When Ti2Mg2SrO7 in Imm2 (at 4 GPa) is calculated with DD-r²SCANH+SOC, the calculated Eg is 4.43 eV.
When Pb2CsF5 in I4/mmm (-0.8% uniaxial strain along [100]) is calculated with HSE, the calculated Eg is 4.82 eV.
We ran HSE12 on PdNb2 in I4/mcm (on the lattice of Nb2Ni) and found that its calculated Eg is 0.00 eV.
When Ni2LaAs2 in I4/mmm (+1.5% biaxial strain in the (001) plane) is calculated with HSE, the calculated Eg is 0.00 eV.
We ran DD-PBE0 on InBiO4 in Cmcm and found that its calculated Eg is 1.83 eV.
When Ti4AsInN2 in P-6m2 (on the lattice of Ti4AuInN2) is calculated with HSEsol, the calculated Eg is 0.00 eV.
We ran RS-DDH on CaSrNCl in R3m and found that its calculated Eg is 3.64 eV.
We ran PBEsol+D3(BJ)+SOC on ordered Ga0.6Al0.4As in I-4m2 and found that its calculated Eg is 0.96 eV. When Ga0.6Al0.4As (alloy, F-43m) is measured, the band gap is 1.92 eV (film, 296 K, band-edge photoluminescence peak energy, composition by AES).